PtSSn [Pmn21] / PBE / E_hull (compound itself excluded from the hull): 17 meV atom⁻¹ / density of states at the Fermi level: 0.024 per eV per atom
K2NiP2 [Cmcm] / r2SCAN / E_hull (compound itself excluded from the hull): -35 meV atom⁻¹
Au3BiI6 [P-1] / r2SCAN+rVV10 / E_hull (compound itself excluded from the hull): 25 meV atom⁻¹
Au3CuSe3Tl2 [P2/c] / r2SCAN+rVV10 / E_hull (compound itself excluded from the hull): 24 meV atom⁻¹
MnMo6Re [I4/mmm] / r2SCAN / E_hull (compound itself excluded from the hull): 41 meV atom⁻¹
Co2Li7O7 [P-31m] / r2SCAN / E_hull (compound itself excluded from the hull): 43 meV atom⁻¹ / density of states at the Fermi level: 0.12 per eV per atom
As3MoRbRe2 [P21/m] / r2SCAN+rVV10 / E_hull (compound itself excluded from the hull): 20 meV atom⁻¹
CsF5LuTl [P-1] / PBE / E_hull (compound itself excluded from the hull): 24 meV atom⁻¹
DyB3O6 (dysprosium metaborate) [P1] / r2SCAN+rVV10 / E_hull (compound itself excluded from the hull): 87 meV atom⁻¹
F5NaV2 [I4mm] / r2SCAN+U / E_hull (compound itself excluded from the hull): 456 meV atom⁻¹
Ca4Cu3O7 [Immm] / PBE / E_hull (compound itself excluded from the hull): 12 meV atom⁻¹
Be2MgSe3 [Cmc21] / r2SCAN+rVV10 / E_hull (compound itself excluded from the hull): 68 meV atom⁻¹ / E_coh: 4.00 eV/atom
Cr3KS5 [C2/m] / r2SCAN / E_hull (compound itself excluded from the hull): 19 meV atom⁻¹
BaMnNO [P4/nmm] / r2SCAN / E_hull (compound itself excluded from the hull): -6 meV atom⁻¹
B2MnO4 [C2/c] / r2SCAN+U / E_hull (compound itself excluded from the hull): 27 meV atom⁻¹
Si3TcTi4 [I4/mcm] / r2SCAN / E_hull (compound itself excluded from the hull): 5 meV atom⁻¹ / density of states at the Fermi level: 0.42 per eV per atom
As4Mn3Rb2Sn [Cm] / r2SCAN+rVV10 / E_hull (compound itself excluded from the hull): 6 meV atom⁻¹
WFe4NiAl4 [P4/nmm] / r2SCAN / E_hull (compound itself excluded from the hull): 47 meV atom⁻¹ / density of states at the Fermi level: 0.23 per eV per atom
CsSrTeCl [P4/mmm] / r2SCAN+rVV10 / E_hull (compound itself excluded from the hull): 55 meV atom⁻¹
monoclinic sodium nickelate / r2SCAN+rVV10 / E_hull (compound itself excluded from the hull): -37 meV atom⁻¹
BaP2 [C2/c] / r2SCAN+rVV10 / E_hull (compound itself excluded from the hull): 24 meV atom⁻¹
Br3NW [Pmc21] / r2SCAN+rVV10 / E_hull (compound itself excluded from the hull): 30 meV atom⁻¹
ClF5I2Si [P1] / r2SCAN+D4 / E_hull (compound itself excluded from the hull): 114 meV atom⁻¹
F6Fe2Mg [C2/m] / PBE / E_hull (compound itself excluded from the hull): 36 meV atom⁻¹
K3Cr4F12 [R-3] / r2SCAN+U+rVV10 / E_hull (compound itself excluded from the hull): 27 meV atom⁻¹
Cs4F6Sn [Cm] / r2SCAN+rVV10 / E_hull (compound itself excluded from the hull): 24 meV atom⁻¹
Cu6Os3Ti5W4 [P4mm] / PBE / E_hull (compound itself excluded from the hull): 30 meV atom⁻¹ / E_coh: 6.17 eV/atom / density of states at the Fermi level: 0.38 per eV per atom
F3FeN [I41md] / r2SCAN+U / E_hull (compound itself excluded from the hull): 19 meV atom⁻¹
O7Se2Tl4 [Cm] / r2SCAN+rVV10 / E_hull (compound itself excluded from the hull): 6 meV atom⁻¹
BaCaP2Sr [P3m1] / r2SCANh / E_hull (compound itself excluded from the hull): 17 meV atom⁻¹
Cs2S (caesium sulfide) [Pbca] / r2SCAN / E_hull (compound itself excluded from the hull): 39 meV atom⁻¹
Ba2MoO6Ta [P4/mmm] / r2SCAN / E_hull (compound itself excluded from the hull): 6 meV atom⁻¹